compound; symmetry; method; phonon-limited resistivity at 300 K [μΩ cm]
Pd5Te6; C2/m; r2SCAN meta-GGA; 67.5